- hydroxylated α-Al<sub>2</sub>O<sub>3</sub>(0001) surface with 15.3 bridging OH groups per nm², band of the Si-O stretch of O bonded to two Al and Si (one mode per cell) at the reacting site after the step O-H* + O-SiMe2(NMe2)* → (O)2SiMe2* + HNMe2 (earlier: SiMe2(NMe2)2 binds at O-H and loses NMe2 as HNMe2), 1.4 nm² surface cell: r2SCAN+rVV10 (remark: not checked against measurements; the product may have lower forms) surface-normal component of the infrared intensity per cell 140 km/mol
- MgO, Re<sub>Mg</sub>, M<sub>tot</sub> = 1 μ_B at q = 0, M<sub>tot</sub> = 0 μ_B at q = -1: DD-r2SCAN (−1/0) charge transition level above the VBM 6.75 eV, (−1/0) charge transition level below the CBM 1.88 eV
- non-crystalline Ga-Zn oxide of metal composition Ga:Zn = 1:1, O atom (bonded to 2 Ga and 1 Zn; 3.10 Å from the defect) at interstitial H (charge +1; as a hydroxyl; nearest metals Ga at 2.3 Å, Ga at 2.3 Å, Zn at 2.4 Å, Ga at 2.7 Å and Zn at 3.0 Å): HSE06 on r2SCAN geometries (remark: such values missed their lab check; a learned potential made the glass; includes a lasting rearrangement of the glass; the sign means little, as η is near 1) ¹⁷O QCC (C_Q) 4.90 MHz
- InGaZnO<sub>4</sub> (P2/m), W<sub>In</sub>–Sn<sub>Ga</sub> pair, cation-ordered model, 6-fold O-coordinated In site, mean neighbour distance 2.19 Å, spin moment 1 μB at charge +3 and 2 μB at charge +2: DFT (r2SCAN) (remark: the same atoms are lower as another defect; the pair isn't bound at some charges; from an extrapolated curve; such barriers missed their lab check, and real ones can be far lower) classical barrier for electron capture at charge state +3 (configuration-coordinate diagram) 0.06 eV, Marcus barrier for electron capture in charge state +3 0.07 eV, hole capture barrier from Marcus theory (initial charge state +2) 0.16 eV
- adsorbate-free hexagonal La<sub>2</sub>O<sub>3</sub>(0001), surface O atom (bonded to O and 3 La; 1.4 Å below the adsorbate-free surface's top heavy atom) beside reacted SF6 (split into F4S (on La) and 2 × F (on La)), at a coverage of 0.83/nm²: PBEsol ΔSCF on r2SCAN+rVV10 geometries (remark: its lab check passed, but had no case like this; the substrate's O line converged slowly; other products may be lower; a little less sure, as it converged slowly) O 1s binding energy shift relative to the substrate peak 2.95 eV
- GeO<sub>2</sub>(110) (rutile, initially clean) + 3.7 HBr(ads) per nm², 1.07 nm² supercell: r2SCAN+rVV10 (remark: from a provisional projection; sensitive to the slab's thickness) ⟨ICOHP⟩ of intact Ge–O back bonds, before modification, surface Ge sites taking up 1 added Br -6.25 eV, average Ge-O back-bond ICOHP after surface modification (unbroken bonds, surface Ge with 1 added Br) -5.40 eV
- gaseous AlMe2(Me-amd), name: (N,N'-dimethylacetamidinato)dimethylaluminium: binary-encounter-Bethe (BEB) theory on Hartree-Fock orbitals with an ωB97M-V threshold (remark: this method missed its lab check) σ<sub>max</sub> (total electron-impact ionization) 22.7 Å²
- non-crystalline In-Ga oxide of metal composition In:Ga = 1:5, O atom (neighbours Ga at 1.88 Å (which has 4 O), Ga at 1.90 Å (5 O), Ga at 1.91 Å (5 O)), pristine, quenched model 8, 1 eV broadening, energies calibrated against the measured ZnO peak: LAK with a full core hole on r2SCAN geometries (remark: such values missed their lab check; a learned potential made the glass) O K-edge absorption threshold (taken at a cross-section of 0.25 Mb) 533.07 eV, O K-edge XAS centroid (528–548 eV) 538.36 eV, position of the 1st of 3 absorption peaks at the O K edge 535.5 eV, E<sub>peak</sub> (O K-edge XAS, 2nd of 3 peaks) 538.9 eV, O K-edge XAS peak energy E<sub>peak</sub> (3rd of 3) 541.2 eV
- bilayer of ZrSSe (Se-Zr-S from the bottom) on GaSe sliding from AbbA BaC to AbbA CbA stacking, stacking order: bottom → top, anions: uppercase, in-plane lattices: strained to match: DFT (LDA) (remark: not checked against measurements; the LDA lacks long-range dispersion) interlayer binding energy (in AbbA CbA stacking) 12.26 meV/Å²
- hydroxylated (-111) surface of monoclinic HfO<sub>2</sub> with 2.3 terminal and 2.3 bridging OH groups per nm², F atom (bonded to Ta, and to Hf of the surface; F-Ta 2.19 Å, F-surface Hf 2.10 Å) of intact adsorbed TaF5, at a coverage of 0.76/nm²: HSE06 ΔSCF on r2SCAN+rVV10 geometries (remark: not checked against measurements; partly dissociated, with a bond stretched by over 18%; a bond of the surface opens) F 1s binding energy shift with respect to the mean F bonded to Ta in the free TaF<sub>5</sub> molecule (5 atoms) -3.06 eV
- unsupported (100)-oriented slab of 6 cation layers from the P42/mnm body-centred tetragonal polymorph of AlN, hkl for a 5.3 × 5.3 × 3.1 Å cell, 2×1 in-plane cell, +2 H<sub>2</sub>O per face per 33 Å²: one-shot HSE06 on r2SCAN+rVV10 orbitals and geometries (remark: not checked against measurements) 0 K formation energy E<sub>form</sub> relative to wurtzite bulk (P63mc) and H<sub>2</sub>O(g) -78.6 meV per cation, parent-phase energy above bulk wurtzite (P63mc) 66.6 meV per cation
- gas-phase dissociation ScCl2(OSiMe3)⁻ → ScCl(OSiMe3) + Cl⁻: ωB97M-V//ωB97X-D3(BJ) (remark: not checked against measurements) ΔE of dissociation at 0 K 3.09 eV
- bare Ru(0001), band of the Ru-O stretch of O bonded to C and Ru (2 modes per cell) at the reacting site after the step Cu(acac)2 → Cu(acac)* + acac*, 1.0 nm² cell: r2SCAN+rVV10 (remark: such values missed their lab check in r2SCAN+rVV10; the product may have lower forms) ω<sub>harm</sub> (intensity-weighted mean) 335 1/cm, harmonic frequency ω of the deuterated analog (D for H) 315 1/cm
- As2Se3 (C2/m), Bi on Se's site, on the 4i site with 3 As neighbours at a mean 2.58 Å: r2SCAN+rVV10 with HSE06 band edges (remark: spin-orbit coupling matters here, and is left out; this method missed its lab check) (−1/+1) charge transition level above the VBM 0.40 eV, (−1/+1) charge transition level below the CBM 0.66 eV
- TiB<sub>2</sub> (P6/mmm), Mn<sub>i</sub> migration: DFT (r2SCAN) manganese Bader net charge in the minimum-energy state -0.01 e, m_Mn, lowest-energy state 0.71 μB, defect relaxation volume in the ground state 16.4 Å^3, shortest Mn-Ti distance in the lowest-energy state 1.79 Å, shortest Mn-B distance in the lowest-energy state 1.94 Å
- bare CoSi2(111), ending in a Si-Co-Si trilayer, ordered monolayer of the carboxylic acid C13H26O2 (R-COOH → RCOO* + ½ H2, R = dodecyl): rev-vdW-DF2 (remark: not checked against measurements; a small difference, which magnifies errors; at one density or more, includes a rearrangement of the surface) energy change per molecule added on taking the packing density from 4.10 to 5.47 per nm² (negative if energy is released) 1.4 eV